DFT results

Formula & Symmetry & Functional & ρ [g/cm^3] & Energy above the lowest-energy combination of other phases [meV/atom] & Cohesion energy [eV atom⁻¹] \\
\hline
CsTl$_{4}$I$_{5}$ & Cmcm & DFT (PBE) & 5.70 & 27 & 2.36 \\